fluorine in-diffusion at Cu(100), 1.7 F atoms/nm², from its most stable site on the surface to that 2.15 to 4.3 Å deep by rev-vdW-DF2 + harmonic transition-state theory (remark: not checked against measurements; has an imaginary mode, so a lower structure may lie near; a lower route may have been missed; the saddle leads to a state with a displaced host atom) -> log10 of the rate constant in s⁻¹ (200 °C) -20.8, log10 of the rate constant in s⁻¹ (300 °C) -15.0, log10 of the rate constant in s⁻¹ (400 °C) -11.0
fluorinated (001) surface of monoclinic HfO2 with a bridging F coverage of 7.6 nm⁻², N atom (bonded to 2 C and Hf; one of 2 alike) of intact adsorbed Hf(NMe2)4, coverage 0.95 per nm² by PBEsol ΔSCF on r2SCAN+rVV10 geometries (remark: its lab check passed, but had no case like this; one of several forms of this termination; the surface is metastable, as it has a lower form) -> core-level N 1s binding energy (from the vacuum level of the adsorbate-free surface, calibrated to one measured line) 403.45 eV
a-InGaZnO (In:Ga:Zn = 2:3:1), Zn atom (bonded to 4 O; 3.39 Å from the defect) at an O vacancy holding one H (charge -1; as H on metal; the missing O was bonded to 1 In and 2 Ga; nearest metals In at 1.8 Å, Ga at 1.8 Å, Ga at 2.4 Å, Zn at 2.8 Å and In at 2.9 Å) by r²SCAN (remark: such values missed their lab check; a learned potential made the glass; metals trap two of the electrons, and in HSE06 such forms are almost never as stable as charge +1; the sign means little, as η is near 1) -> quadrupole coupling C_Q of ⁶⁷Zn -18.6 MHz, field-gradient asymmetry η 0.94
oxidative attack of H2O2 together with HF on the Si–Si bond of the silicon model cluster SiH(SiH3)F-SiH3 in water, 3 further explicit waters, etchant at 1 mol/L, its parts already together, multistep oxidation by r2SCAN-D4/SMD//B3LYP-D4 (remark: this method missed its lab check) -> Gibbs energy of the intermediate relative to the separated reactants (adduct, 25 °C) 36.1 kJ/mol, Gibbs energy of the second transition state relative to the separated reactants (2 Si-O bonds form, Si-Si breaks and O-O breaks, 25 °C) 46.2 kJ/mol, Gibbs energy of the product complex relative to the separated reactants (25 °C) -506.0 kJ/mol